Calculations on the gas-phase dissociative electron attachment e⁻ + BCl2(iPr-amd) → BCl(iPr-amd) + Cl⁻ (iPr-amd: N,N'-diisopropylacetamidinato) with r2SCAN-D4//ωB97X-D3(BJ) (remark: not checked against measurements) yield a thermodynamic energy threshold E_thr at 0 K of 0.79 eV.
Calculations on the gas-phase dissociative ionization e⁻ + Ti(NMe2)3(SMe) → Ti(NMe2)2(SMe)⁺ (rearranged) + NMe2 + 2 e⁻ with ωB97M-V//ωB97X-D3(BJ) (remark: not checked against measurements) yield a thermodynamic energy threshold E_thr at 0 K of 9.47 eV.
Calculations on the gas-phase dissociative electron attachment e⁻ + Fe(CO)4(NMe3) → Fe(CO)4⁻ + NMe3 with B2GP-PLYP-D3(BJ)//ωB97X-D3(BJ) (remark: not checked against measurements; the double hybrid and the other functionals disagree; spin-contaminated) yield a thermodynamic energy threshold E_thr at 0 K of 0.43 eV.
Calculations on the gas-phase ion-pair formation e⁻ + Mg(EtCp)(OH) → Mg(EtCp)⁺ + OH⁻ + e⁻ with r2SCAN-D4//ωB97X-D3(BJ) (remark: not checked against measurements) yield a thermodynamic energy threshold E_thr at 0 K of 9.33 eV.
Calculations on the gas-phase dissociative ionization e⁻ + Mg(OH)(hfac) → Mg(hfac)⁺ + OH + 2 e⁻ (hfac: hexafluoroacetylacetonato) with PBE0-D3(BJ)//ωB97X-D3(BJ) (remark: not checked against measurements) yield a thermodynamic energy threshold E_thr at 0 K of 11.42 eV.
Calculations on the gas-phase ion-pair formation e⁻ + TeH(NHtBu) → TeH⁻ + NHtBu⁺ (rearranged) + e⁻ with PBE0-D3(BJ)//ωB97X-D3(BJ) (remark: not checked against measurements) yield a thermodynamic energy threshold E_thr at 0 K of 4.86 eV.
Calculations on the gas-phase dissociative electron attachment e⁻ + AsH(NEt2)2 → As(NEt2)2⁻ + H with B2GP-PLYP-D3(BJ)//ωB97X-D3(BJ) (remark: not checked against measurements) yield a thermodynamic energy threshold E_thr at 0 K of 1.94 eV.
With ωB97M-V//ωB97X-D3(BJ), we obtain for the gas-phase dissociative electron attachment e⁻ + YH(NMe2)2 → YH(NMe2) + NMe2⁻ (remark: not checked against measurements) a thermodynamic energy threshold E_thr at 0 K of 3.26 eV.
Calculations on the gas-phase dissociative ionization e⁻ + MoCpF2 → MoCpF + F⁺ + 2 e⁻ with CCSD(T)//ωB97X-D3(BJ) (remark: not checked against measurements; a ground state's spin is unsure) yield a thermodynamic energy threshold E_thr at 0 K of 22.07 eV.
With r2SCAN-D4//ωB97X-D3(BJ), we obtain for the gas-phase dissociative ionization e⁻ + V(NCO)4 → V(NCO)3⁺ + NCO + 2 e⁻ (remark: not checked against measurements) a thermodynamic energy threshold E_thr at 0 K of 11.72 eV.
Calculations on the gas-phase ion-pair formation e⁻ + TiCl₄(py) → TiCl₃(py)⁺ + Cl⁻ + e⁻ (py: pyridine) with PBE0-D3(BJ)//ωB97X-D3(BJ) (remark: not checked against measurements) yield a thermodynamic energy threshold E_thr at 0 K of 6.38 eV.
Calculations on the gas-phase dissociative electron attachment e⁻ + V(NCO)4 → V(NCO)3⁻ + NCO with r2SCAN-D4//ωB97X-D3(BJ) (remark: not checked against measurements) yield a thermodynamic energy threshold E_thr at 0 K of 0.97 eV.
With B2GP-PLYP-D3(BJ)//ωB97X-D3(BJ), we obtain for the gas-phase ion-pair formation e⁻ + Pt(CO)2(py) → Pt(CO)(py)⁻ + CO⁺ + e⁻ (py: pyridine) (remark: not checked against measurements) a thermodynamic energy threshold E_thr at 0 K of 13.94 eV.
With CCSD(T)//ωB97X-D3(BJ), we obtain for the gas-phase dissociative ionization e⁻ + SeMe(NiPr2) → Se(NiPr2) + CH3⁺ + 2 e⁻ (remark: not checked against measurements) a thermodynamic energy threshold E_thr at 0 K of 11.94 eV.
Calculations on the gas-phase dissociative electron attachment e⁻ + Mg(OH)(OtBu) → Mg(OtBu)⁻ + OH with CCSD(T)//ωB97X-D3(BJ) (remark: not checked against measurements) yield a thermodynamic energy threshold E_thr at 0 K of 3.41 eV.
With PBE0-D3(BJ)//ωB97X-D3(BJ), we obtain for the electron-induced dipolar dissociation of gaseous Co(CF₃)(CO)₄ into Co(CO)₄⁺ and CF₃⁻ (remark: not checked against measurements; a ground state's spin is unsure) a thermodynamic energy threshold E_thr at 0 K of 7.82 eV.
With PBE0-D3(BJ)//ωB97X-D3(BJ), we obtain for the gas-phase dissociative electron attachment e⁻ + V(NtBu)F3 → V(NtBu)F2⁻ + F (remark: not checked against measurements) a thermodynamic energy threshold E_thr at 0 K of 3.19 eV.
With r2SCAN-D4//ωB97X-D3(BJ), we obtain for the gas-phase dissociative ionization e⁻ + AlMe2(NC4H8) → AlMe2 + NC4H8⁺ (rearranged) + 2 e⁻ (ligand: pyrrolidino) (remark: not checked against measurements) a thermodynamic energy threshold E_thr at 0 K of 9.11 eV.
Calculations on the gas-phase dissociative electron attachment e⁻ + InCl2(hmds) → InCl(hmds) + Cl⁻ (hmds: bis(trimethylsilyl)amido) with ωB97M-V//ωB97X-D3(BJ) (remark: not checked against measurements) yield a thermodynamic energy threshold E_thr at 0 K of 0.32 eV.
With ωB97M-V//ωB97X-D3(BJ), we obtain for the gas-phase dissociative electron attachment e⁻ + Mn(OH)(Me-amd) → Mn(OH)⁻ + Me-amd (Me-amd: N,N'-dimethylacetamidinato) (remark: not checked against measurements) a thermodynamic energy threshold E_thr at 0 K of 2.79 eV.
Calculations on the gas-phase dissociative ionization e⁻ + Co(iPr-amd)2 → Co(iPr-amd) + iPr-amd⁺ (rearranged) + 2 e⁻ (iPr-amd: N,N'-diisopropylacetamidinato) with r2SCAN-D4//ωB97X-D3(BJ) (remark: not checked against measurements) yield a thermodynamic energy threshold E_thr at 0 K of 9.80 eV.
Calculations on the gas-phase dissociative ionization e⁻ + Mo(NtBu)Cl → MoCl⁺ + NtBu + 2 e⁻ with CCSD(T)//ωB97X-D3(BJ) (remark: not checked against measurements; a large triples correction) yield a thermodynamic energy threshold E_thr at 0 K of 13.13 eV.
Calculations on the gas-phase dissociative ionization Mn(OH)(acac) + e⁻ → Mn(OH)⁺ + acac + 2 e⁻ (acac: acetylacetonato) with B2GP-PLYP-D3(BJ)//ωB97X-D3(BJ) (remark: not checked against measurements) yield a thermodynamic energy threshold E_thr at 0 K of 12.03 eV.
Calculations on the gas-phase ion-pair formation e⁻ + CoH(iPr-amd) → CoH⁻ + iPr-amd⁺ (rearranged) + e⁻ (iPr-amd: N,N'-diisopropylacetamidinato) with B2GP-PLYP-D3(BJ)//ωB97X-D3(BJ) (remark: not checked against measurements; a ground state's spin is unsure) yield a thermodynamic energy threshold E_thr at 0 K of 8.92 eV.
With CCSD(T)//ωB97X-D3(BJ), we obtain for the gas-phase ion-pair dissociation e⁻ + WF₂Cl₄ → WF₂Cl₃⁺ + Cl⁻ + e⁻ (remark: not checked against measurements; some of this molecule's thresholds have a large triples correction) a thermodynamic energy threshold E_thr at 0 K of 7.50 eV.
With PBE0-D3(BJ)//ωB97X-D3(BJ), we obtain for the gas-phase dissociative ionization e⁻ + AlCl(SMe) → AlCl + SMe⁺ (rearranged) + 2 e⁻ (remark: not checked against measurements) a thermodynamic energy threshold E_thr at 0 K of 9.90 eV.
With r2SCAN-D4//ωB97X-D3(BJ), we obtain for the gas-phase ion-pair formation e⁻ + Hf(SiCl3)(NMe2)3 → Hf(NMe2)3⁺ + SiCl3⁻ + e⁻ (remark: not checked against measurements) a thermodynamic energy threshold E_thr at 0 K of 5.89 eV.
Calculations on the gas-phase ion-pair formation e⁻ + Ni(NMe2) → Ni⁻ + NMe2⁺ (rearranged) + e⁻ with CCSD(T)//ωB97X-D3(BJ) (remark: not checked against measurements; spin-contaminated) yield a thermodynamic energy threshold E_thr at 0 K of 6.99 eV.
With B2GP-PLYP-D3(BJ)//ωB97X-D3(BJ), we obtain for the gas-phase dissociative ionization e⁻ + Se(NEt2)(OH) → Se(NEt2)⁺ + OH + 2 e⁻ (remark: not checked against measurements) a thermodynamic energy threshold E_thr at 0 K of 9.91 eV.
With CCSD(T)//ωB97X-D3(BJ), we obtain for the gas-phase dissociative electron attachment e⁻ + LaEt2(OH) → LaEt2 + OH⁻ (remark: not checked against measurements) a thermodynamic energy threshold E_thr at 0 K of 3.60 eV.
With PBE0-D3(BJ)//ωB97X-D3(BJ), we obtain for the gas-phase dissociative electron attachment e⁻ + CrCp(NH2) → CrCp + NH2⁻ (remark: not checked against measurements) a thermodynamic energy threshold E_thr at 0 K of 3.13 eV.
Calculations on the gas-phase dissociative ionization e⁻ + TeMe(OtBu) → Te(OtBu) + CH3⁺ + 2 e⁻ with ωB97M-V//ωB97X-D3(BJ) (remark: not checked against measurements) yield a thermodynamic energy threshold E_thr at 0 K of 11.96 eV.